First-principles data

[r2SCAN+U] strontium manganese oxide (Sr5Mn5O13) [P4/m, no. 83]: mass density = 5.40 g/cm³, E_hull (compound itself excluded from the hull) = 4 meV per atom
[r2SCAN] intermetallic Mg2Cu3Zn [P63/mmc, no. 194]: mass density = 5.87 g/cm³, E_hull (compound itself excluded from the hull) = -3 meV per atom, crystal binding energy relative to isolated atoms = 2.94 eV/atom, Fermi-level density of states = 0.34 per eV per atom
[r2SCAN+rVV10] CdPdTeO6 [P-31c, no. 163]: mass density = 6.66 g/cm³, E_hull (compound itself excluded from the hull) = -47 meV per atom, crystal binding energy relative to isolated atoms = 3.87 eV/atom
[r2SCAN+U+rVV10] copper iron oxide (CuFeO3) [P212121, no. 19]: mass density = 5.48 g/cm³, E_hull (compound itself excluded from the hull) = 157 meV per atom